Ta4SiC2 [Cmcm], neutral Ta vacancy defect (Vac(Ta)) (4-fold site), supercell size: 42 atoms, reference: pure elements
functional: SevenNet-l3i5 (machine-learned potential)
defect formation energy: 3.8 eV

MnBa2As2O8 [P-1], neutral O vacancy defect (Vac(O)) (site 2 of 4), supercell size: 26 atoms, reference: pure elements
functional: PBEsol
defect formation energy: 2.3 eV

Ir2TiCaGe [I-4m2], neutral Ti vacancy defect (Vac(Ti)), supercell size: 25 atoms, reference: pure elements
functional: PBEsol
defect formation energy: 2.8 eV

Cs3As2Cl9 [P-3m1], neutral Cs vacancy defect (Vac(Cs)) (site 2 of 2), supercell size: 28 atoms, reference: pure elements
functional: AM05
remark: doubtful: it includes the strain energy of another functional's geometry
defect formation energy: 5.4 eV

Ti3RuPd4 [P4/mmm], neutral Ti vacancy (14-fold site), 32-atom cell, from the pure elements
functional: HSE06
remark: doubtful: it includes the strain energy of another functional's geometry
defect formation energy: 4.0 eV

BiAuOS [Cmme], neutral H at an interstitial site (H(i)), supercell size: 32 atoms, reference: pure elements
functional: HSE06
remark: doubtful: it includes the strain energy of another functional's geometry
defect formation energy: 1.6 eV

Ni2HfGe2 [P4/nmm], neutral Ni vacancy (5-fold site), 40-atom cell, from the pure elements
functional: rev-vdW-DF2
remark: doubtful: it includes the strain energy of another functional's geometry
defect formation energy: 0.9 eV

Nb2MoAl9 [C2/m], neutral Nb-on-Al antisite (site 3 of 5), 36-atom cell, from the pure elements
functional: HSE06
remark: doubtful: it includes the strain energy of another functional's geometry
defect formation energy: 2.0 eV

Ru2PtGa4 [I4/mmm], neutral Ru-on-Ga antisite, 28-atom cell, from the pure elements
functional: r2SCAN+SOC
remark: doubtful: it includes the strain energy of another functional's geometry
defect formation energy: 1.9 eV

Zn8LaCa3 [P3], neutral Zn vacancy defect (Vac(Zn)) (site 3 of 4), supercell size: 36 atoms, reference: pure elements
functional: TM
remark: doubtful: it includes the strain energy of another functional's geometry
defect formation energy: 1.2 eV

Cs2TeO2F4 [C2/m], neutral O vacancy defect (Vac(O)), supercell size: 36 atoms, reference: pure elements
functional: r²SCAN
defect formation energy: 0.9 eV

AlHfSr2O6 [Fm-3m], neutral Hf vacancy defect (Vac(Hf)), supercell size: 40 atoms, reference: pure elements
functional: vdW-DF
remark: doubtful: it includes the strain energy of another functional's geometry
defect formation energy: 16.3 eV

Al7P2As5 [Imm2], neutral As vacancy (site 3 of 3), 28-atom cell, from the pure elements
functional: rMS-RPBEl
remark: doubtful: it includes the strain energy of another functional's geometry
defect formation energy: 4.0 eV

YRhPtSi2 [I-4m2], neutral Rh-on-Pt antisite, 25-atom cell, from the pure elements
functional: HSE06
remark: doubtful: it includes the strain energy of another functional's geometry
defect formation energy: -0.4 eV

NiLiH3 [Pm-3m], neutral Ni vacancy defect (Vac(Ni)), supercell size: 40 atoms, reference: pure elements
functional: LDA
remark: doubtful: it includes the strain energy of another functional's geometry
defect formation energy: 1.1 eV

Ga4N3As [Pmn21], neutral Ga vacancy (site 2 of 4), 32-atom cell, from the pure elements
functional: r²SCAN
defect formation energy: 4.6 eV

La2SeF2Cl2 [R-3m], neutral Se self-interstitial (Se(i)), supercell size: 28 atoms, reference: pure elements
functional: PET-OMat-S+D3(BJ) (machine-learned potential)
defect formation energy: 1.9 eV

GaPtGe [F-43m], neutral Ge-on-Pt antisite (Ge(Pt)), supercell size: 24 atoms, reference: pure elements
functional: PET-MAD-S 1.6 (machine-learned potential)
defect formation energy: 2.0 eV

Hf6C3N2O [P-1], neutral C vacancy defect (Vac(C)) (site 2 of 2), supercell size: 36 atoms, reference: pure elements
functional: PBEsol
defect formation energy: 2.4 eV

TiHf3C2N2 [C2/m], neutral C vacancy defect (Vac(C)) (next to 6 Hf), supercell size: 48 atoms, reference: pure elements
functional: PBEsol
defect formation energy: 1.1 eV

SnPb2S2Se [P1], neutral Sn-on-Se antisite (Sn(Se)) (next to 3 Pb and 3 Sn), supercell size: 36 atoms, reference: pure elements
functional: r²SCAN
defect formation energy: 2.1 eV

Ni5Si2 [Cccm], neutral Si vacancy defect (Vac(Si)), 28-atom host supercell, Si-rich regime
functional: r²SCAN
defect formation energy: 3.1 eV

Ge2TeS2 [Cc], neutral S vacancy (2-fold site), 30-atom cell, from the pure elements
functional: PBEsol
defect formation energy: 1.1 eV

ZrLa6O12 [R-3], neutral O vacancy defect (Vac(O)) (next to 1 Zr), supercell size: 38 atoms, reference: pure elements
functional: r2SCAN+rVV10
defect formation energy: -0.3 eV